{"compound": "hexagonal SnTe₂", "space_group": "P6₃mc", "system": "-3% biaxial strain in the (0001) plane", "method": "rev-vdW-DF2", "remark": "doubtful: it relaxed to a cell whose proportions differ from the given one's by over 8%", "calculated energy gap [eV]": 0.00}
{"compound": "CoNi5", "space_group": "P4/mmm", "method": "PBEsol+DMFT", "largest local d moment surviving at long times in the paramagnet [Bohr magnetons]": 1.088, "largest instantaneous d-shell magnetic moment [Bohr magnetons]": 1.697, "quasiparticle mass enhancement": 2.324}
{"compound": "triclinic C₁₆H₁₁ClO", "space_group": "P1", "system": "+0.75% uniaxial strain along [010]", "method": "r2SCAN+D3(BJ)", "distance from oxygen to the furthest atom in its first coordination sphere [Å]": 1.226, "mean transverse strain ε_trans [%]": -0.384}
{"compound": "MnFe3Pt3Ni", "space_group": "Pmm2", "method": "SevenNet-0 (machine-learned potential)", "lowest zone-center optical phonon frequency (negative if imaginary) [cm-1]": 35.90}
{"compound": "monoclinic PtLi₅", "space_group": "C2/m", "method": "SevenNet-0 (machine-learned potential)", "bulk modulus K [GPa]": 25}
{"compound": "trigonal ZnHg₂SSe₂", "space_group": "P3m1", "system": "at 6 GPa", "method": "PBEsol+D3(BJ)", "DOS near E_F (about ±0.2 eV) [states/eV per atom]": 0.405}
{"compound": "tetragonal LaRu₂AsP", "space_group": "I4mm", "method": "PBEsol", "bulk modulus K [GPa]": 115}
{"compound": "orthorhombic CaV₂O₄", "space_group": "Cmcm", "method": "PBEsol+DMFT", "remark": "not the ground state", "largest local d moment surviving at long times in the paramagnet [Bohr magnetons]": 0.864, "largest instantaneous d-shell magnetic moment [Bohr magnetons]": 1.778, "quasiparticle mass enhancement": 2.366}